Calculated properties

With r2SCAN ΔSCF on r2SCAN+rVV10 geometries, we obtain for a surface Cu atom (bonded to 9 Cu, and to Hf of the adsorbate; level with the adsorbate-free surface's top heavy atom; one of 2 alike) beside intact adsorbed Hf(OtBu)4 on pristine copper (111) substrate (adsorbate coverage of 0.67 per nm²) (remark: its lab check passed, but had no case like this) a Cu 2p3/2 BE (vs. E_F, one-point calibration to experiment) of 932.77 eV, a Cu 2p3/2 relative binding energy (substrate line set to zero) of -0.03 eV, an initial-state Cu 2p3/2 chemical shift referenced to the substrate signal of -0.08 eV and a Cu 2p3/2 XPS shift due to final-state effects, measured from the substrate's own peak of 0.05 eV.
With r2SCAN, we obtain for Cu substituting for Al at the RuAl(110)/Ta-terminated WC-type TaN(0001) coincidence interface (on the most open Al position, 1 solute per 1.51 nm², 6:10 surface-cell ratio, 24.7° in-plane rotation, TaN under 1.6% and -0.5% strain) (remark: not checked against measurements; an idealized interface, with no sites tried inside the TaN) an energy of the segregated solute minus that of the solute on a substitutional site in bulk RuAl of -0.44 eV.
Calculations on the gas-phase abstraction Ir(Me-amd)(CO)2 + Cl → Ir(CH3NC(CH3)NCH2)(CO)2 + HCl (Me-amd: N,N'-dimethylacetamidinate) with transition-state theory with Eckart tunneling on PBE0-D3(BJ)//ωB97X-D3(BJ) (remark: not checked against measurements; in ωB97M-V at 300 °C it's limited by collisions, so only an upper bound; overstated, as the saddle lies below the reactants; the pair may be trapped as a complex) yield a log10 of the high-pressure-limit rate constant (cm³ molecule⁻¹ s⁻¹) at 100 °C of -9.4, a log10 of the high-pressure-limit rate constant (cm³ molecule⁻¹ s⁻¹) at 200 °C of -9.4, a log10 of the high-pressure-limit rate constant (cm³ molecule⁻¹ s⁻¹) at 300 °C of -9.3 and a log10 of the high-pressure-limit rate constant (cm³ molecule⁻¹ s⁻¹) at 400 °C of -9.3.
With HSE06 on r2SCAN+rVV10 geometries, we obtain for magnesium- and zirconium-codoped wurtzite Al0.75Sc0.25N, with 8.33% and 8.33% of cation sites occupied, respectively (zero pressure, single Al28Sc12Zr4Mg4N48 SQS realization, lowest switching path found with all atoms free to move independently, 48 f.u.) a calculated band gap E_g (at the transition state) of 2.56 eV.
With HSE06 on r2SCAN geometries, we obtain for an O atom (bonded to 3 In and 1 Ga; 3.27 Å from the defect) at interstitial H (charge +1; as a hydroxyl; nearest metals Ga at 2.4 Å, Zn at 2.5 Å, In at 2.6 Å, In at 3.1 Å and Zn at 3.1 Å) in amorphous InGaZnO4 (cooled at 3 K/ps) (remark: such values missed their lab check; a learned potential made the glass) a ¹⁷O quadrupole coupling C_Q (eQV_zz/h) of 3.11 MHz.
With r2SCAN+rVV10, we obtain for Y-doped m-HfO2 (P21/c), 12.5 cat% Y, with 3.12% compensating O vacancies (in-plane lattice fixed to the polar phase's (001) plane at 0% biaxial strain, most stable orientation of this phase, one Hf28Y4O62 special quasirandom structure) (remark: not checked against measurements) an energy relative to the polar o-phase (Pca2_1) film of -12.2 meV per formula unit.
Calculations on the reaction NiCp(NO)(g) + 1/2 (CH3)3CNH2(g) → Ni(s) + 9/4 C2H4(g) + 3/2 HCN(g) + CO(g) with rev-vdW-DF2 (remark: this method missed its lab check, putting depositions too far uphill) yield a reaction energy from total electronic energies of 2.38 eV, a reaction free energy at 200 °C with each gas at 1 bar of -0.50 eV, a reaction free energy at 300 °C with each gas at 1 bar of -1.04 eV and a reaction free energy at 400 °C with each gas at 1 bar of -1.57 eV.
With HSE06 on r2SCAN geometries, we obtain for an In atom (bonded to 4 O and 1 H; to 5 O without the defect; 2.13 Å from the defect) at two interstitial H from a split H2 (charge 0; as one H on metal and a hydroxyl; the metals nearest to either H are In at 1.9 Å, In at 2.1 Å, In at 2.6 Å, In at 2.6 Å and In at 3.1 Å) in amorphous In2O3 (remark: such values missed their lab check, which had only other elements; a learned potential made the glass; includes a lasting rearrangement of the glass; the sign means little, as η is near 1) a ¹¹⁵In nuclear quadrupole coupling constant (C_Q) of 283 MHz.
With DD-r2SCAN, we obtain for As on the O site (As_O) in monoclinic ZrO2 (space group P2_1/c) (4-fold Zr-coordinated O site, mean distance 2.21 Å, total magnetic moment 0 μB for q = +5 and 1 μB for q = +4, metastable configuration for q = +5) (remark: it has rearranged away from the named sites; one charge is never the lowest (negative U); an unsure charge correction; the carrier changes its orbital on the way; the host also self-traps holes; such barriers missed their lab check, and real ones can be far lower) a ΔE_b for hole capture, q = +4 (classical, from potential energy curves along the configuration coordinate) of 0.09 eV and a Marcus barrier for valence-band hole capture by the +4 charge state of 0.00 eV.
With one-shot HSE06 on r2SCAN+rVV10 orbitals and geometries, we obtain for a freestanding (010)-oriented monoclinic Hf0.5Zr0.5O2 (P21/c) thin film with a thickness of 5 cation layers (bare, with alternating planes of hafnium and zirconium) (remark: not checked against measurements; the k-mesh can miss a band edge) an E_vac − E_CBM(bulk) averaged over both faces of 3.42 eV.
Calculations on Al on Y's site next to interstitial H in cubic Y2O3 (space group Ia-3) (charge +1, on the Y site with 6 O at 2.25 to 2.33 Å, atom: Al with 4 O at 1.82 to 1.84 Å, part of the defect) with PBEsol ΔSCF on r2SCAN geometries (remark: such values missed their lab check, which had only other elements) yield an Al 2p XPS chemical shift vs. Al on the Y site (q = 0) of 0.29 eV.
Calculations on I* on Rh(111) in the presence of 1.9 adsorbed MeCp per nm² (in-plane cell area 1.57 nm²) with r2SCAN+rVV10//rev-vdW-DF2 (remark: the same calculation in rev-vdW-DF2 missed its lab check on clean surfaces; the slab's lower magnetic state isn't used) yield an E_ads (negative if bound) of -3.55 eV.
With LC-ωPBE-D3(BJ)/SMD//B3LYP-D4, we obtain for the aqueous cleavage of the Sc-N bond of ScF2(H2O)-NHSc(OH)2(H2O) (a cluster model of ScN) by OH⁻ (3 further explicit waters, etchant at 1 mol/L, hydrolysis) (remark: this method missed its lab check; includes the metal's uptake of water; the metal may hold too few waters; forms with a further bridge, which can be much lower, were left out) a G_rel of the reactant complex (RC) at 25 °C, with the infinitely separated reactants set to zero of -90.5 kJ mol⁻¹, a relative free energy of the transition state with respect to the separated reactants, Sc-N scission and H transfer at 25 °C of -43.9 kJ mol⁻¹ and a relative Gibbs energy of the post-reaction complex (25 °C, separated reactants as zero) of -149.8 kJ mol⁻¹.
With optB88-vdW//rev-vdW-DF2, we obtain for the dissociation of adsorbed SiH3SiH to adsorbed SiH3 and SiH on Si-terminated HfSi(210) (lattice constants b < c < a) (remark: not checked against measurements; an adsorbate has partly split) a reaction energy at infinite separation of the adsorbed species of 0.10 eV.
With ωB97M-V//ωB97X-D3(BJ), we obtain for the gas-phase protolysis VOCl3 + CH3CH(CH3)OH → VO(CH3CH(CH3)O)Cl2 + HCl (remark: this method missed its lab check on transition metals' reaction enthalpies) an enthalpy of reaction at 298 K of -30.9 kJ mol⁻¹, a molar Gibbs energy change on reaction at 100 °C and a pressure of 1 bar of -18.6 kJ mol⁻¹, a molar Gibbs energy change on reaction at 200 °C and a pressure of 1 bar of -14.6 kJ mol⁻¹, a molar Gibbs energy change on reaction at 300 °C and a pressure of 1 bar of -10.6 kJ mol⁻¹ and a molar Gibbs energy change on reaction at 400 °C and a pressure of 1 bar of -6.6 kJ mol⁻¹.
Calculations on an ordered monolayer of the carboxylic acid C9H18O2 (R-COOH → RCOO* + H*, R = octyl, H* on a surface anion) on bare α-Al2O3(1-102) slab (surface density 4.11 molecules per nm², 1 in each cell) with rev-vdW-DF2 (remark: this kind of calculation missed its lab check; such changes were mostly too negative) yield a surface-dipole contribution to the work function change on coating (vacuum-level step, no band bending) of -1.45 eV.
Calculations on Pmc21 MgZnO2 doped with 1.3×10^21 cm^-3 W on Mg sites (6.25% substitution) (long-range-ordered alloy, q = 0 dopant with periodic images, r2SCAN lattice of the undoped host, site point group m, no SOC) with LAK on r2SCAN geometries (remark: not checked against measurements; another form is close in energy, and other methods may prefer it) yield a magnetic moment per dopant atom of 2 Bohr magnetons, a local spin moment m_W of 1.52 Bohr magnetons and a spin moment on the atoms adjacent to W of 0.22 Bohr magnetons.
Calculations on B on Mg's site next to a vacancy of O in MgO (space group Fm-3m) (charge +2, spin 1/2, about Cs symmetry, nucleus: B with 3 O at 1.40 Å and 3 Mg at 2.44 to 2.45 Å, part of the defect, 4.87 Å from the atom with the most spin) with HSE06 (remark: in a test radical the isotropic part was over 25% off the all-electron value) yield a principal ¹¹B hyperfine coupling constant of smallest magnitude of -0.07 MHz, an intermediate-magnitude principal value of the ¹¹B hyperfine tensor of -2.12 MHz, a principal ¹¹B hyperfine coupling constant with the largest absolute value of -2.24 MHz and a core contribution to A_iso(¹¹B) of 0.12 MHz.
With a mean-field microkinetic model on r2SCAN+rVV10//rev-vdW-DF2 (worse than guessing on published processes), we obtain for a thermal ALD TiSi2 film on a C54-TiSi2(131) substrate (cell axes ordered a < b < c) with mixed Si/Ti termination, dosed with Ti[N(CH3)2]4, then SiH3N(CH3)2 (doses: 10 Pa for 2 s then 100 Pa for 10 s, with 5 s purges) (remark: this model missed its lab check; the model has no sink for the precursor's carbon, so any that stays limits growth; saturation is unsure, as dense layers rebuild the surface; no growth of TiSi2, with solid C favoured; that may be false, as this functional puts deposition too far uphill) a net Si GPC at 200 °C of 0.00 atoms/nm², a net Ti GPC at 200 °C of 0.00 atoms/nm², a net Si GPC at 400 °C of 0.00 atoms/nm² and a net Ti GPC at 400 °C of 0.00 atoms/nm².
With r2SCAN, we obtain for TaSi2 (space group P6_222) (C40-type, [0001] tensile loading, transverse and shear stresses relaxed) an E_strain at tensile strain ε = 1% of 1.9 meV/atom, an E_strain at tensile strain ε = 2.5% of 11.6 meV/atom, an E_strain at tensile strain ε = 5% of 42.5 meV/atom, an E_strain at tensile strain ε = 7.5% of 87.5 meV/atom, an E_strain at tensile strain ε = 10% of 143.9 meV/atom and an E_strain at tensile strain ε = 12.5% of 210.1 meV/atom.
With HSE06 on r2SCAN geometries, we obtain for a Ga atom (bonded to 4 O at 1.81 to 1.88 Å) (the 3rd highest in coupling of 3 such) in a-In–Ga–Zn–O with cation ratio In:Ga:Zn = 1:3:2 (pristine, quenched model 6) (remark: such values missed their lab check; a learned potential made the glass) a ⁷¹Ga quadrupolar coupling constant C_Q of 12.0 MHz.
Calculations on an interstitial H atom in amorphous InGaSnZnO of composition In:Ga:Sn:Zn = 2:1:1:2 (structure 5, 145 atoms per cell) with DD-PBE0 + transition-state theory with r2SCAN prefactors (remark: a learned potential made the glass; the activation energy is too high, to judge by measurements on In-Ga-Zn oxides) yield a diffusion activation energy of the defect (charge state +1, 100–400 °C) of 1.31 eV and an Arrhenius pre-exponential of the diffusivity as log10(D_0 in cm²/s), q = +1, T = 100–400 °C of -0.9.
With DD-r2SCAN, we obtain for Sb on Si's site next to a vacancy of Si in zinc-blende SiGe (space group F-43m) (an ordered alloy, net spin 1 μB at charge 0 and 2 μB at charge -1) (remark: the same atoms are lower as another defect; the spin is unsure) a mass-weighted structural difference ΔQ = (Σ m_i ΔR_i²)^½ between charge states 0 and -1 of 2.48 amu^½ Å and a largest atomic displacement between the 0 and -1 charge states of 0.13 Å.
Calculations on a C atom (in C8H25N4Sn; bonded to 3 H and N; C-N 1.47 Å; one of 2 alike) of reacted Sn(NMe2)4 (turned into C8H25N4Sn (with H from the slab, on Hf and O)) on hydroxylated monoclinic HfO2(-111), with 2.3 terminal OH, 2.3 bridging OH and 2.3 H2O per nm² (coverage 0.76 per nm²) with r2SCAN ΔSCF on r2SCAN+rVV10 geometries (remark: not checked against measurements; other products may be lower) yield a C 1s core-electron binding energy shift (ΔCEBE) relative to C attached to 3 H and one N in gaseous Sn(N(CH3)2)4 of -0.14 eV, a C 1s core-level shift in the initial-state approximation, referenced to C bonded to 3 H and N in gaseous tetrakis(dimethylamino)tin of 0.82 eV and a final-state (screening) part of the C 1s shift relative to C bonded to 3 H and N in gaseous Sn(NMe2)4 of -0.96 eV.